nitrogen on the oxygen site near the interface of a-HfO2 on a-InGaZn4O7 (1.7 Å into the amorphous HfO2 from interface 2, at a site bonded to 3 Hf) was studied in HSE06 (remark: one site in one model; a metastable level; includes a wider rearrangement of the stack; not converged with the cell's size; this method missed its lab check), where its thermodynamic charge-state transition energy (+5/+4) measured from the valence band top of amorphous InGaZn4O7 equals 2.28 eV, its energy from the +5/+4 transition level up to the amorphous InGaZn4O7 CBM equals 0.19 eV, its thermodynamic charge-state transition energy (+5/+4) measured from the valence band top of amorphous HfO2 equals 2.25 eV and its energy from the +5/+4 transition level up to the amorphous HfO2 CBM equals 3.30 eV.